First-principles data

MgTl3Li3Cl8 (space group R-3m)
functional: r²SCAN+rVV10
electrons per atom (filled shells, Tl 6s): 1.9
band centre from the valence band top (filled shells, Tl 6s): -3.42 eV
electrons per atom (filled shells, Tl 6p): 0.8
electrons per atom (filled shells, Cl 3p): 5.6
band centre from the valence band top (filled shells, Cl 3p): -2.06 eV

C26H28N4O10 (space group P-1)
functional: r²SCAN+rVV10
mean electron effective mass: 4.10 electron masses

TaLaSr2N4 (space group Pmn2_1)
functional: r2SCAN
energy above hull: 18 meV/atom
cohesive energy: 5.71 eV/atom
density: 5.86 g/cm³
formation energy with spin-orbit coupling: -1.382 eV/atom

PaEuBa2O6 (space group P2_1/c)
functional: r2SCAN
other spins edge below the valence band top: 0.71 eV
other spins edge above the conduction band bottom: 2.62 eV